DFT results

[PBE] CdGe2Br6 [No. 164] (remark: doubtful: it includes the strain energy of another functional's geometry): formation energy = -0.77 eV per atom
[MACE-MPA-0 (machine-learned potential)] Pt7GeSi [No. 156]: formation energy = -0.25 eV per atom
[PET-MAD-S 1.6 (machine-learned potential)] Ca2PF [No. 164]: formation energy = -2.07 eV per atom
[r²SCAN+rVV10] SrPbRu2O6 (strontium lead ruthenium oxide) [No. 121] (remark: doubtful: it includes the strain energy of another functional's geometry): formation energy = -1.69 eV per atom
[LDA] Cs2Mn3N2Se [P6/mmm] (remark: not the ground state; doubtful: it includes the strain energy of another functional's geometry): formation energy = 0.34 eV per atom
[PBEsol] Fe2Rh3In [P-3m1]: formation energy = -0.09 eV per atom
[MACE-MPA-0 (machine-learned potential)] HfTiGe2Si2 [No. 5]: formation energy = -0.43 eV per atom
[PBE] InB7P5As3 [No. 8]: formation energy = -0.07 eV per atom